{"formula": "amorphous form of InGaZnO4", "case": "In atom (neighbours O at 2.03, 2.12 and 2.21 Å; nearest metal Ga at 3.00 Å; 3.94 Å from the defect) with the most spin in its sphere at an O vacancy holding one H (charge 0; as H on metal; the missing O was bonded to 3 In and 1 Zn; nearest metals In at 2.1 Å, Zn at 2.3 Å, In at 2.5 Å, In at 2.8 Å and Ga at 3.0 Å)", "xc": "HSE06 on r2SCAN geometries", "remark": "not checked against measurements; a learned potential made the glass; this method's Ga and In couplings were 30 to 70% too small in two measured radicals; the isotropic part lacks core polarization; this form is never the stable one in HSE06", "a_iso(¹¹⁵In) [MHz]": 6805, "A_min(¹¹⁵In) (hyperfine principal value of smallest magnitude) [MHz]": 6706, "second-strongest principal hyperfine coupling to the indium-115 nucleus [MHz]": 6709, "largest-magnitude principal value of the ¹¹⁵In hyperfine tensor [MHz]": 6998}